Computed values

[PBEsol] Sn4S5TeSe2 (Cm): energy of mixing from Sn4S5Se3 and Sn4S5Te3 in the Cm structure = 7.549 meV/atom